{"compound": "brookite TiO₂(210) (Pbca, free-standing slab, 2 cation layers)", "system": "9.2 x 5.4 x 5.1 Å reference cell for hkl, uncovered surfaces", "method": "r2SCAN+rVV10", "remark": "not checked against measurements", "surface stress f along the 5.12 Å cell axis (f > 0 for tension) [N/m]": -2.60, "surface stress ⊥ 5.12 Å cell edge (+ tensile, − compressive) [N/m]": 0.04, "unsigned shear surface stress along the cell's 5.12 Å side [N/m]": 0.00}
{"compound": "amorphous silicon oxycarbide with 9% C and no H (modelled as Si42C10O64)", "system": "one triplet O2 molecule, at one cell's bottleneck, in a ring of 9 Si and 9 O atoms, centred 2.45 Å from the nearest atom of the undisturbed glass, closest contact O to O 2.53 Å, at the transition state", "method": "r2SCAN+rVV10", "remark": "the glass is a bond-switching model; the search can miss sites where the gas takes an electron or reacts", "highest harmonic eigenfrequency of the guest with the glass immobilised [cm-1]": 1630, "harmonic vibrational frequency of the guest's 2nd highest mode with the glass atoms frozen [cm-1]": 230, "3rd highest harmonic eigenfrequency of the guest with the glass immobilised [cm-1]": 180, "4th highest harmonic eigenfrequency of the guest with the glass immobilised [cm-1]": 150, "5th highest harmonic eigenfrequency of the guest with the glass immobilised [cm-1]": 140}
{"compound": "ZrGa2-type Al₂Ti", "system": "(110) surface on top, [001] current flow, single-crystal, purely diffuse surfaces, a the shorter of the a and b axes", "method": "r2SCAN + a Boltzmann size-effect model", "remark": "not checked against measurements; its bulk resistivity comes from a calculation that missed its lab check", "295 K resistivity of a 5 nm-thick film [μΩ·cm]": 43.1, "295 K resistivity of a 10 nm-thick film [μΩ·cm]": 33.2, "295 K resistivity of a 20 nm-thick film [μΩ·cm]": 27.6}
{"compound": "Ge substituting for one Si atom in the outermost atomic layer of Si-terminated IrSi(011)", "system": "lattice constants ordered b < a < c", "method": "RPBE on rescaled rev-vdW-DF2 geometries", "remark": "the same calculation in rev-vdW-DF2 missed its lab check on pure metals", "substitution energy of Ge for Si relative to bulk Ge and bulk Si [eV]": 0.32, "segregation energy ΔE_seg referenced to a like site 4.5 Å beneath the surface (negative values favour this site) [eV]": -0.52}
{"compound": "IrCp(CO)2 adsorbed on Ir(211)", "method": "detailed balance with unit sticking on rev-vdW-DF2", "remark": "this method missed its lab check on binding energies; a pose with a barely broken bond is lower; some starts fell apart, so it may be short-lived", "log10 of the desorption rate constant in s⁻¹ at 200 °C": -33.0, "log10 of the desorption rate constant in s⁻¹ at 300 °C": -24.0, "log10 of the desorption rate constant in s⁻¹ at 400 °C": -17.6}
{"compound": "reaction TaH3Cp2* → TaH2Cp2* + H* on Si-terminated TaSi2(10-12)", "method": "harmonic transition-state theory on r2SCAN+rVV10//rev-vdW-DF2", "remark": "the same calculation in rev-vdW-DF2 missed its lab check on barriers; it probably has a faster way to split", "log10(kf/s⁻¹) at 200 °C": 10.0, "log10(kf/s⁻¹) at 300 °C": 10.4, "log10(kf/s⁻¹) at 400 °C": 10.7, "log10 of the reverse rate constant in s⁻¹ at 300 °C, per site at unit coverages": 1.4, "base-10 logarithm of the reactive sticking coefficient at 300 °C": 0.0}
{"compound": "TiNBr₃ on the mixed nitrogen/titanium-terminated TiN (100) surface", "method": "rev-vdW-DF2", "shortest interfacial Ti–N bond, adsorbate Ti to surface N [Å]": 2.00, "shortest Ti(adsorbate)–Ti(surface) bond length [Å]": 2.77, "shortest interfacial Br–Ti bond, adsorbate Br to surface Ti [Å]": 2.65, "shortest interfacial N–Ti bond, adsorbate N to surface Ti [Å]": 1.83, "maximum Ti-Br bond length within the adsorbate [Å]": 2.74, "intra-adsorbate Ti–N bond length [Å]": 1.76}
{"compound": "amorphous Si₃N₄ with F and NH surface densities of 4.3 and 4.3 nm⁻², respectively", "system": "etch step (*N)3SiF + HF(g) + NH3(g) → (*N)2SiF2 + *NH + NH3(g) (HF breaking the Si-N back bond, with NH3 as the proton's relay), fourfold-coordinated Si, initially 1.58 Å from F and 1.73/1.77/1.80 Å from its N neighbors, 1.80 Å bond dissociates, 1.16 nm² simulation cell", "method": "r2SCAN+rVV10", "remark": "its edge-sharing tetrahedra may be unusually reactive; one patch of a glass that a learned potential made; one site of one small amorphous model; the surface is metastable, as it has a lower form", "calculated Eg (thin slab with surface states, after the step, any gaseous product desorbed) [eV]": 4.18}
{"compound": "clean InP(110)", "system": "Mo atom (in ClMoO2; bonded to 2 O and Cl, and to P of the surface) of the adsorbed product of the step MoO2Cl2 → MoO2Cl* + Cl*, adsorption density 0.68 nm⁻²", "method": "r2SCAN+rVV10", "remark": "the product may have lower forms", "Mo–O bond length [Å]": 1.72, "Mo–Cl bond length [Å]": 2.24, "d(Mo–P_surf) [Å]": 2.35, "height above the topmost non-hydrogen atom of the adsorbate-free surface [Å]": 1.2}
{"compound": "Heusler ScAu₂In", "system": "relaxed using the r2SCAN functional", "method": "DFT (PBEsol)", "product of bulk resistivity and electron mean free path, ρ₀λ, for constant mean free path [×10⁻¹⁶ Ω m²]": 11.1}
{"compound": "gas-phase reaction MoOCl4 + Si(OSiH3)3 → MoOCl3 + SiCl(OSiH3)3", "system": "second reactant: a molecular model of an E′ centre, which is a threefold Si with an unpaired electron; surface modeled: silica", "method": "PW6B95-D3(BJ)//ωB97X-D3(BJ)", "remark": "not checked against measurements", "ΔrH(298 K) [kJ/mol]": -295.6}
{"compound": "amorphous SiO₂ surface with an OH density of 4.1 nm⁻²", "system": "reaction O-H* + SiMe3Cl → O-SiMe3* + HCl (first ligand exchange), surface supercell of 1.45 nm²", "method": "ωB97M-V//r2SCAN+rVV10 with a CCSD(T) cluster correction", "remark": "r2SCAN+rVV10 missed its lab check on barriers; one patch of a glass that a learned potential made; the reference surface relaxed to a lower form", "transition-state energy relative to the adsorbed state [eV]": 1.38, "relative energy of the transition state (zero = separated reactants) [eV]": 0.56, "reverse barrier height with respect to the products in their adsorbed state [eV]": 1.15, "max(Ej − Ei) over all states i and later states j of the reaction path, including the desorbed state [eV]": 1.38}
{"compound": "dipolar dissociation (DD) channel e⁻ + SOBr₂ → O⁻ + [SBr₂]⁺ + e⁻ (gas phase)", "method": "PBE0-D3(BJ)//ωB97X-D3(BJ)", "remark": "not checked against measurements", "thermochemical onset at 0 K [eV]": 11.87}
{"compound": "gaseous MoCl4Br", "system": "name: bromotetrachloromolybdenum", "method": "r2SCAN-D4//ωB97X-D3(BJ)", "remark": "not checked against measurements", "ionization energy without geometry relaxation [eV]": 8.77, "first adiabatic ionization energy [eV]": 8.81, "vertical EA [eV]": 3.45, "adiabatic EA [eV]": 3.91, "first VDE of the corresponding monoanion [eV]": 3.92}
{"compound": "formation of cyclo[C(CHCH₃)CCHCHCH]* and H* from cyclo[C(CH₂CH₃)CCHCHCH]* on the Ru(101̄5) facet", "method": "RPBE//rev-vdW-DF2", "remark": "not checked against measurements", "reaction energy with each species adsorbed separately [eV]": -0.22}
{"compound": "elementary step cyclo[CH(SiI)CHCHCHCH]* → cyclo[CH(Si)CHCHCHCH]* + I* over Si-terminated PtSi(011) (lattice parameters b < a < c)", "method": "harmonic transition-state theory on r2SCAN+rVV10//rev-vdW-DF2", "remark": "the same calculation in rev-vdW-DF2 missed its lab check on barriers; the saddle has no imaginary mode on a rigid slab", "log10(kf/s⁻¹) at 200 °C": 7.4, "log10(kf/s⁻¹) at 300 °C": 8.3, "log10(kf/s⁻¹) at 400 °C": 9.0, "log10 of the reverse rate constant in s⁻¹ at 300 °C, per site at unit coverages": 6.0}
{"compound": "F-terminated Si(110) with one F per top-layer Si atom", "system": "etch step (*Si)SiF3 + F(g) → *Si• + SiF4(g) (F• breaking the last Si-Si back bond; once the site has reacted with 2 F2), cell area 1.25 nm²", "method": "RPBE//r2SCAN+rVV10", "remark": "r2SCAN+rVV10 missed its lab check on barriers; no saddle was found; semilocal DFT tends to lower or remove radicals' barriers", "largest cumulative energy rise from any state to a later one on the reaction and desorption pathway [eV]": 0.00}
{"compound": "MgAl2O4 spinel", "space_group": "Fd-3m", "system": "Cr on Mg's site", "method": "HSE06 hybrid DFT", "remark": "a charge may not be stable; the carriers may be the host's own; this method missed its lab check", "highest stable charge state [e]": 3}
{"compound": "clean Si₀.₅Ge₀.₅(001)-(2×1) strained to Si (−2.0%)", "system": "reaction As (adatom) + Si (top layer) → As (top layer) + Si (adatom) (an adatom's exchange into the top layer), surface supercell of 2.36 nm²", "method": "rev-vdW-DF2//r2SCAN+rVV10", "remark": "not checked against measurements; one random arrangement of the alloy", "activation barrier [eV]": 0.84, "reverse barrier height Eb,rev [eV]": 0.75}
{"compound": "gaseous Hf(NH2)(NMe2)2⁺", "system": "singlet, cation of: amidobis(dimethylamido)hafnium", "method": "ωB97X-D3(BJ)", "min. Hf-N distance (centre to ligand) [Å]": 1.975, "longest Hf–N distance from the central atom to a ligand [Å]": 2.004, "smallest N–Hf–N bond angle [degrees]": 113, "largest N–Hf–N bond angle [degrees]": 117}
{"compound": "a-InGaZnO₄ (low density, 4.75 g/cc)", "system": "Ga atom (bonded to 4 O; 3.85 Å from the defect) at an O vacancy (charge +2; the missing O was bonded to 2 In and 1 Ga; nearest metals In at 2.1 Å, In at 2.3 Å, Ga at 2.7 Å, Ga at 3.3 Å and Ga at 3.9 Å)", "method": "LAK on r2SCAN geometries", "remark": "such values missed their lab check; a learned potential made the glass", "C_Q (e²qQ/h) of ⁷¹Ga [MHz]": -27.1}
{"compound": "bare C54-TiSi2(001)", "system": "C atom (bonded to 3 H and C; one of 2 alike) of intact adsorbed iPrOH, coverage 0.64 per nm²", "method": "RPBE ΔSCF on r2SCAN+rVV10 geometries", "remark": "its lab check passed, but had no case like this; the thin slab distorts; the surface is metastable, as it has a lower form; the hole is probably overscreened in this small cell", "C 1s core-level binding energy (CLBE, Fermi-level reference, aligned to one measured peak) [eV]": 286.12}
{"compound": "gas-phase dissociative ionization e⁻ + SnCl3(NHtBu) → SnCl2(NHtBu) + Cl⁺ + 2 e⁻", "method": "r2SCAN-D4//ωB97X-D3(BJ)", "remark": "not checked against measurements", "thermochemical onset at 0 K [eV]": 16.44}
{"compound": "the gas-phase oxidative addition Pt(CH3)2 + CH3OH → PtH(CH3O)(CH3)2", "method": "transition-state theory with Eckart tunneling on CCSD(T)//ωB97X-D3(BJ)", "remark": "the same calculation in ωB97M-V missed its lab check on rates; may be far slower at low pressure; its basis overbinds saddles with such heavy atoms, so the barrier is probably too low", "log10 k_HPL at 100 °C (k in cm³/molecule/s)": -22.9, "log10 k_HPL at 200 °C (k in cm³/molecule/s)": -21.0, "log10 k_HPL at 300 °C (k in cm³/molecule/s)": -19.8, "log10 k_HPL at 400 °C (k in cm³/molecule/s)": -18.9}